We ran r2SCAN meta-GGA on monoclinic K2SrCdF6 (potassium strontium cadmium fluoride) [P21/c] and found that its mean Bader charge on potassium atoms is 0.89 e, its mean Bader charge on strontium atoms is 1.70 e, its mean Bader charge on cadmium atoms is 1.49 e and its mean Bader charge on fluorine atoms is -0.83 e. When orthorhombic La2AgInS5 (lanthanum silver indium sulfide) [Cmc21] is calculated with r2SCAN meta-GGA, the mean Bader charge on silver atoms is 0.40 e, the mean Bader charge on lanthanum atoms is 1.95 e, the mean Bader charge on indium atoms is 1.37 e and the mean Bader charge on sulfur atoms is -1.13 e. When orthorhombic germanium triphosphide (GeP3) [Pmm2] is calculated with r2SCAN meta-GGA, the mean Bader charge on germanium atoms is 0.61 e and the mean Bader charge on phosphorus atoms is -0.20 e. We ran r2SCAN meta-GGA on tetragonal W2FePt intermetallic [P4/mmm] and found that its mean Bader charge on tungsten atoms is 0.52 e, its mean Bader charge on iron atoms is 0.26 e and its mean Bader charge on platinum atoms is -1.30 e. We ran r2SCAN meta-GGA on monoclinic Cu11Al9 intermetallic [C2/m] and found that its mean Bader charge on copper atoms is -1.23 e and its mean Bader charge on aluminum atoms is 1.50 e. We ran r2SCAN meta-GGA on tetragonal Y2Ni3IrGe4 (yttrium nickel iridium germanide) [P-4m2] and found that its mean Bader charge on yttrium atoms is 1.75 e, its mean Bader charge on nickel atoms is -0.48 e, its mean Bader charge on iridium atoms is -1.16 e and its mean Bader charge on germanium atoms is -0.23 e. We ran r2SCAN meta-GGA on tetragonal Ni2PdCu intermetallic [P4/mmm] and found that its mean Bader charge on nickel atoms is 0.12 e, its mean Bader charge on palladium atoms is -0.39 e and its mean Bader charge on copper atoms is 0.15 e. We ran r²SCAN+rVV10 on GaSb [P42/mnm] and found that its mean Bader charge on gallium atoms is 0.38 e and its mean Bader charge on antimony atoms is -0.38 e.